At the PBEsol level, Al1 In1 O4 Zn1 (Imma) shows an electron effective mass m* of 0.25 m0.

According to r²SCAN, Au3 Se1 Ta1 Te3 (R3m) has an electron effective mass m* of 0.33 m0.

According to LDA, Br3 H3 S3 Ti1 Zr2 (Cm) has an electron effective mass m* of 1.09 m0.

At the HISS level, Al1 Ga3 In1 Sb5 (R3m) shows an electron effective mass m* of 0.06 m0.

At the MS2 level, Al3 As3 In2 Sb2 (Imm2) shows an electron effective mass m* of 0.09 m0.

According to PBEsol, TlPF4 (C2) has an electron effective mass m* of 1.34 m0.

At the PBEsol level, At6 Cs2 K3 Rb1 (Cm) shows an electron effective mass m* of 0.27 m0.

According to PBEsol, At1 Ca1 H1 O1 (C2/m) has an electron effective mass m* of 0.23 m0.